formula, symmetry, system, functional, remark, result
HfSnPtSe6, -, "Sb substituting for Sn in a sheet, 1 in 4", r2SCAN, -, length of lattice vector a 6.515 Å; height difference Δz between the highest and lowest atoms 3.042 Å; mean dopant–neighbour distance over the 6 closest atoms 2.745 Å; ΔA_atom/A_atom 0.532 %
Ba6Ni5O15, R32, "Pt_Ni center (site 2 of 3), 1 in 5", SOGGA11, doubtful: it includes the strain energy of another functional's geometry, ΔE_sub 0.3 eV
Mg3Cd3SSe5, Cm, -, r2SCAN, -, average nearest-neighbor distance around Cd (CN = 4) 2.635 Å; average nearest-neighbor distance around Mg (CN = 4) 2.556 Å
CaCuBi, Pnma, "(010) surface, 6.9 Å film", r2SCAN, -, IP 4.0 eV
Ba3Fe2InO9, P-3m1, "neutral V_Fe center, 30-atom cell", MS-B86bl, doubtful, near-EF spin polarization -42.58 %; M_tot per cell 10.36 Bohr magnetons
AgVF6, C2/m, "neutral Va_V center, 32-atom cell", PBEsol, "doubtful: the moment doesn't fit the electron count, so bands are partly filled on this k-mesh", M_tot per cell 2.575 Bohr magnetons; largest local magnetic moment (spin contribution) 0.399 Bohr magnetons
InGa3N3As, Cm, "Si_N center (next to 3 Ga and 1 In), 1 in 12", PET-OMat-S (machine-learned potential), -, ΔE_sub 1.0 eV
Sn2GeSiO8, C2, -, r2SCAN, doubtful: it includes the strain energy of another functional's geometry, formation energy per atom -1.9 eV per atom